First-principles data

At the LAK on r²SCAN geometries level, an O atom (bonded to 1 In, 2 Ga and 1 Zn; 3.48 Å from the defect) at interstitial H (charge +1; as a hydroxyl; nearest metals Zn at 2.4 Å, Zn at 2.4 Å, In at 2.5 Å, Ga at 2.6 Å and Ga at 2.9 Å) in InGaZnO4 (amorphous, quench rate = 3 K/ps) (remark: such values missed their lab check; a learned potential made the glass; includes a lasting rearrangement of the glass) shows a NQCC C_Q for ¹⁷O of 1.87 MHz.
According to HSE06 on r²SCAN geometries, an O atom (bonded to 1 In and 2 Ga at 1.85 to 2.11 Å) in amorphous In-Ga mixed oxide with a molar In-to-Ga ratio of 1:1 (defect-free, quenched sample 2) (remark: such values missed their lab check; a learned potential made the glass) has a NQCC C_Q for ¹⁷O of 5.11 MHz.